DFT results

Task: estimate the r2SCAN result for Lu6IrO12 (R-3).
Answer: ΔH_f -3.24 eV per atom

Task: estimate the LDA result for TiV2Ir (P42/mmc, tetragonal).
Answer: average DOS within approximately ±0.4 eV of the Fermi level 0.871 states/eV per atom

Q: What does HSE06 give for NbSi(001) surface (P213, cubic) (film thickness 7.5 Å)?
A: The computed E_g is 0.00 eV.

Q: What does HSE06 give for TaN(110) surface (I41md, tetragonal) (film thickness 9.2 Å)?
A: The computed lowest direct bandgap is 0.887 eV.

Task: estimate the SevenNet-0 (machine-learned potential) result for YFeF6 (C2/m, monoclinic).
Answer: average volume per atom 14.6 Å^3/atom

Q: What does r2SCAN give for Ag substituting for Mg (next to 3 Mg, 1 Pd and 3 Rh) in Mg6Rh2Pd (P-3m1) (1 in 24)?
A: The average DOS within approximately ±0.4 eV of the Fermi level is 0.297 states/eV per atom.

Q: What does PBEsol give for As substituting for Te (site 2 of 3) in ordered Ba0.8Sr0.2Te (R-3m, rhombohedral) (1 of 20 replaced)?
A: The net spin magnetic moment per cell is 0.963 μ_B and the largest local spin magnetic moment μ_spin is 0.535 μ_B.

Task: estimate the r2SCAN result for TiMo11 (Cmmm).
Answer: unit-cell edge length a 4.455 Å, unit cell dimension b 13.34 Å, unit-cell parameter c 6.305 Å, ρ_calc 9.776 g cm⁻³, average nearest-neighbor distance 2.714 Å and shortest interatomic distance 2.706 Å

Task: estimate the PBEsol result for neutral interstitial Cu in Cd6SSe2Te3 (Pmm2, orthorhombic) (24-atom simulation cell, with respect to the elemental phases).
Answer: formation energy 1.69 eV

Task: estimate the HSE06 result for the (100) surface of Mn2CrCGe (I4/mcm) (5.2 Å film) (remark: doubtful).
Answer: electron work function 3.85 eV

Q: What does HSE06 give for a neutral vacancy on the Ni sublattice (next to 3 Ag and 8 In) in PdNi2Ag3In9 (P3m1, trigonal) (45-atom simulation cell, with respect to the elemental phases) (remark: doubtful: it includes the strain energy of another functional's geometry)?
A: The formation energy is 0.71 eV.

Q: What does r2SCAN give for the (001) surface of AuSnSb (P213) (13.3 Å film)?
A: The specific surface energy is 0.42 J/m^2.

Q: What does r2SCAN+D3(BJ) give for BiSeI (P21/m, monoclinic)?
A: The unit-cell edge length a is 6.813 Å, the unit cell dimension b is 4.224 Å and the unit-cell parameter c is 7.525 Å.

Q: What does LDA give for Ge substituting for W in 2H-WSe2 (P63/mmc, hexagonal) (1 of 18 replaced) (remark: doubtful: the moment doesn't fit the electron count, so bands are partly filled on this k-mesh)?
A: The net spin magnetic moment per cell is 0.898 μ_B and the largest local spin magnetic moment μ_spin is 0.084 μ_B.

Task: estimate the PBEsol result for CdHgMg4S4Se2 (Pm, monoclinic).
Answer: CBM effective mass 0.15 mₑ

Task: estimate the optPBE-vdW result for Ag7Cu (Cmmm, orthorhombic) (remark: doubtful: it includes the strain energy of another functional's geometry).
Answer: ΔH_f 0.04 eV per atom

Q: What does PBEsol give for Cu2GeS3(100) surface (Imm2, orthorhombic) (film thickness 7.5 Å)?
A: The CBM depth below vacuum is 5.05 eV.

Task: estimate the HSE06 result for Re substituting for Ni in ZrNi2Si2 (I4/mmm, tetragonal) (1 of 10 replaced).
Answer: energy of substitution 1.21 eV

Q: What does LDA give for Hf7ZrSi2C4 (Cm, monoclinic) (remark: doubtful: it includes the strain energy of another functional's geometry)?
A: The ΔH_f is -0.88 eV per atom.

Task: estimate the PBEsol result for Pd2Ag2Al(110) surface (I4/mmm, tetragonal) (film thickness 8.2 Å).
Answer: specific surface energy 1.41 J/m^2

Task: estimate the N12-SX result for Sn3SeTe2(11-20) surface (P-3m1, trigonal) (film thickness 4.4 Å).
Answer: CBM depth below vacuum 3.29 eV

Task: estimate the BEEF-vdW result for V12AuGa3 (Pmmm, orthorhombic).
Answer: average DOS within approximately ±0.4 eV of the Fermi level 1.397 states/eV per atom

Task: estimate the LDA result for TaPt2SSe5 (P3m1).
Answer: average DOS within approximately ±0.4 eV of the Fermi level 0.284 states/eV per atom

Task: estimate the PET-OMAD-S (machine-learned potential) result for HfTa3Pt4Si4 (Pm, monoclinic).
Answer: bulk modulus B_0 210 GPa